First-principles data

With derived from the RPA on the spins' coupling (on r2SCAN+U's orbitals), we obtain for Sr2CoSi2O7 (P-42_1m, No. 113) (remark: too small to rank the orders) a RPA stabilisation of the most favourable antiparallel state with respect to the ferromagnet of 1.3 meV per magnetic atom.
With derived from the RPA on the spins' coupling (on r2SCAN+U's orbitals), we obtain for NaMnCrF6 (P321, No. 150) (remark: too small to rank the orders) a RPA stabilisation of the most favourable antiparallel state with respect to the ferromagnet of 2 meV per magnetic atom.
Calculations on BiMo2O7(O3) (P2_1/m, No. 11) with the RPA on the spins' coupling (remark: too small to rank the orders) yield a RPA stabilisation of the most favourable antiparallel state with respect to the ferromagnet of 0.1 meV per magnetic atom.
With derived from the RPA on the spins' coupling (on r2SCAN+U's orbitals), we obtain for NaMnSi2O6 (C2/c, No. 15) (remark: too small to rank the orders) a RPA stabilisation of the most favourable antiparallel state with respect to the ferromagnet of 1.7 meV per magnetic atom.
Calculations on sodium hexabromorhenate (Na2ReBr6) (P2_1/c, No. 14) with derived from the RPA on the spins' coupling (on r2SCAN+U's orbitals) yield a RPA stabilisation of the most favourable antiparallel state with respect to the ferromagnet of 7 meV per magnetic atom.
Calculations on CaCrO(PO4) (C2/c, No. 15) with derived from the RPA on the spins' coupling (on r2SCAN+U's orbitals) yield a RPA stabilisation of the most favourable antiparallel state with respect to the ferromagnet of 36 meV per magnetic atom.
With derived from the RPA on the spins' coupling (on r2SCAN+U's orbitals), we obtain for rubidium hexachlorotechnetate(IV) (Rb2TcCl6) (Fm-3m, No. 225) a RPA stabilisation of the most favourable antiparallel state with respect to the ferromagnet of 5 meV per magnetic atom.
With derived from the RPA on the spins' coupling (on r2SCAN+U's orbitals), we obtain for La2Co2O3S2 (I4/mmm, No. 139) a RPA stabilisation of the most favourable antiparallel state with respect to the ferromagnet of 49 meV per magnetic atom.
With derived from the RPA on the spins' coupling (on r2SCAN+U's orbitals), we obtain for NiAsO3 (P1, No. 1) a RPA stabilisation of the most favourable antiparallel state with respect to the ferromagnet of 6 meV per magnetic atom.
Calculations on V(BF4)2 (C2/m, No. 12) with derived from the RPA on the spins' coupling (on r2SCAN+U's orbitals) (remark: too small to rank the orders) yield a RPA stabilisation of the most favourable antiparallel state with respect to the ferromagnet of 0.1 meV per magnetic atom.
Calculations on manganochromite (manganese chromite) with derived from the RPA on the spins' coupling (on r2SCAN+U's orbitals) yield a RPA stabilisation of the most favourable antiparallel state with respect to the ferromagnet of 27 meV per magnetic atom.
Calculations on RbLiFe2Si4O12 (C2, No. 5) with derived from the RPA on the spins' coupling (on r2SCAN+U's orbitals) yield a RPA stabilisation of the most favourable antiparallel state with respect to the ferromagnet of 10 meV per magnetic atom.
Calculations on Sr2MnSnO6 (Fm-3m) with derived from the RPA on the spins' coupling (on r2SCAN+U's orbitals) yield a RPA stabilisation of the most favourable antiparallel state with respect to the ferromagnet of 13 meV per magnetic atom.
Calculations on LiVF5·H2O (C2, No. 5) with derived from the RPA on the spins' coupling (on r2SCAN+U's orbitals) (remark: too small to rank the orders) yield a RPA stabilisation of the most favourable antiparallel state with respect to the ferromagnet of 0.1 meV per magnetic atom.
With derived from the RPA on the spins' coupling (on r2SCAN+U's orbitals), we obtain for Fe2Ti2O7 (C2/m, No. 12) a RPA stabilisation of the most favourable antiparallel state with respect to the ferromagnet of 45 meV per magnetic atom.
With derived from the RPA on the spins' coupling (on r2SCAN+U's orbitals), we obtain for FeSb2O4 (P4_2/mbc, No. 135) a RPA stabilisation of the most favourable antiparallel state with respect to the ferromagnet of 17 meV per magnetic atom.